Simulation summary

Compound & System & Functional & Remark & Harmonic band position averaged over modes with intensities as weights [cm⁻¹] \\
\hline
α-cristobalite SiO$_2$(101) with a single-silanol density of 4.9 nm⁻² & band of the rock of CH3 bonded to N (mixed with the antisymmetric N-C stretch of CH3 bonded to N; bend of OH bonded to Si; the 2nd highest in wavenumber of 3 such; 10 modes per cell) at the reacting site after the step O-SiMe3* + Sn(NMe2)4 → O-Sn(NMe2)3* + SiMe3(NMe2) (earlier: SiMe3(NMe2) binds at O-H and loses NMe2 as HNMe2), lateral cell size 1.6 nm² & rev-vdW-DF2 & such values missed their lab check in r2SCAN+rVV10; the product may have lower forms & 1085 \\